Simulation summary

Calculations on SrRuO3 (space group P63mc) (at 15 GPa) with r²SCAN yield a DOS within ~0.2 eV of EF of 0.668 states/eV per atom.

With HSE, we obtain for monoclinic InGeBi (space group Cm, no. 8) a DOS within ~0.2 eV of EF of 0.372 states/eV per atom.